- freestanding ZrO2 membrane with (-111) faces and 6 cation layers, derived from the monoclinic P21/c polymorph, bare, defects per 44 Å²: 1 Sr on Zr and 1 V_O, dopant position: cation layer 2 (surface = 1): LDA on r2SCAN+rVV10 geometries (remark: the same calculation in r2SCAN+rVV10 missed its lab check) segregation energy from the film's middle (negative if favorable) -0.544 eV per Sr
- substrate-free Hf0.5Zr0.5O2 film 6 cation layers thick, cut parallel to the (101) plane of the tetragonal P42/nmc crystal, indexed on a 3.6 × 3.6 × 5.2 Å cell, Hf and Zr in alternate planes, bare, doped with 1 Sr for Hf and 1 O vacancy per 45 Å² cell, dopants in the outermost cation layer: one-shot HSE06 on r2SCAN+rVV10 orbitals and geometries (remark: the same calculation in r2SCAN+rVV10 missed its lab check; the doped film is only metastable; the doped film is only metastable with the dopants in the middle) segregation energy from the film's middle (negative if favorable) -3.288 eV per Sr